crystal  space group  system  method  defect formation energy [eV]
Mn2ZnO6  P-31m  neutral Mn vacancy, 27-atom cell, from the pure elements  PBEsol  7.21